Computed values

Calculations on Y4Hf5N10 (space group R-3m) with GGA-PBEsol yield a ΔH$_{f}$ of -1.78 eV atom⁻¹.

With r²SCAN, we obtain for the (112) surface of monoclinic Ir$_{2}$Ga (space group No. 10) a work function φ of 5.11 eV.

Calculations on cubic Ce$_{15}$BiO$_{32}$ (space group No. 229) with r²SCAN yield a ΔH$_{f}$ of -3.53 eV atom⁻¹.

Calculations on monoclinic Bi$_{2}$GeTeO$_{8}$ (space group No. 5) with HSE yield a calculated energy gap of 3.73 eV.